## TlGa2(BO3)3 (P-62c)
r2SCAN+rVV10 results
energy of the next band above the CBM at the same k-point, relative to the CBM: 0.12 eV
minimum VB1–VB2 splitting over states near the VBM: 0.00 eV
effective hole mass m<sub>h</sub>* along the direction of smallest mass: 2.63 m_e
energy separation between the VBM and the opposite-spin valence band edge: 0.00 eV
separation ΔE between the top valence band and the next lower band at the hole band edge: 0.00 eV

## TiV12N3 (P-1)
r2SCAN results
modulus of rigidity (G): 89 GPa
Young's modulus of elasticity: 235 GPa

## LuAu<sub>3</sub>Sc<sub>2</sub>O<sub>6</sub> (#193), (11-20) face
r2SCAN results
IP: 5.28 eV

## Li<sub>2</sub>Ir<sub>2</sub>B (#127)
r2SCAN results
average volume per atom: 13.1 Å³/atom